First-principles data

crystal  symmetry  case  method  calculated energy of the lowest unoccupied state relative to the highest occupied state [eV]
BiSb3Se3Te3  Cm  As substituting for Se (next to 6 Sb), 1 in 9  revPBE+D3(BJ)  0.000